monoclinic AsTe3 (C2/m) (no spin) was studied in r2SCAN+rVV10, where its cell volume per atom equals 29.7 Å³ per atom.
Within HSE06, CsSnI3 (Cmcm) is found to have a computed smallest direct gap of 2.23 eV.
Within r²SCAN, tetragonal La3Si6N11 (P4bm) is found to have a net spin moment of 0.00 Bohr magnetons per atom.
cubic AcO (actinium oxide) (Fm-3m) was studied in PBE, where its cell volume per atom equals 19.5 Å³ per atom.
Within r²SCAN, ilmenite-type TaLiO3 is found to have a mass density of 7.00 g/cc, an energy relative to competing phases of 52 meV/atom and a cohesive energy of 6.48 eV atom⁻¹. In the lab, TaLiO3 (R3c) shows a density of 7450 kg/m³ (single crystal, trigonal 3m).
orthorhombic AlLiSiO4 (I2_12_12_1) was studied in r²SCAN, where its mass density equals 2.95 g/cc, its energy relative to competing phases equals 66 meV/atom and its cohesive energy equals 6.00 eV atom⁻¹. In experiments on AlLiSiO4 (low eucryptite), the density is 2.63 g/cm³.
rhombohedral SrZrN2 (strontium zirconium nitride) (R-3m) was studied in r2SCAN+rVV10, where its net spin moment equals 0.00 Bohr magnetons per atom.
Within r²SCAN, hexagonal EuF3 (europium fluoride) (P6_3/m) (remark: the magnetic order is undecided) is found to have a maximum on-site magnetic moment of 5.90 μB, a μ_0M_s of 1.22 T and an energy advantage of parallel spin alignment over the best alternative arrangement of 0.0 meV per magnetic atom.
Within VASP (PBEsol with hybrid band edges), a crystal of silicon grown at 1000 °C with boron impurities at a density of 10^19.4 cm⁻³ is found to have a log₁₀ of the valence-band hole concentration in cm⁻³ of 19.40, a log10 of the solid solubility limit in atoms/cm³ of 19.59 and a dopant supersaturation of -0.0885 eV.
(111)-oriented diamond with surface coverages of ⅓ CH3 and ⅔ H under an applied strain of −1% was studied in PBEsol (remark: counted from the hydrogen-terminated face), where its surface stress increment equals -1.81 N/m.
hexagonal Cs3Sc2Br9 (cesium scandium bromide) (P6_3/mmc) was studied in derived from our DFT code (HSE06), and from the study of self-trapping (r2SCAN+rVV10, with the carrier's self-interaction removed), where its computed energy gap minus the level depth of the self-trapped hole polaron equals 2.17 eV.
orthorhombic La-Ru-Pd compound La2RuPd(111) surface (Amm2) was studied in learned potential, on a structure that it relaxed and DFT didn't, where its MLIP adsorption energy E_ads of N at the MLIP-relaxed geometry equals -1.25 eV.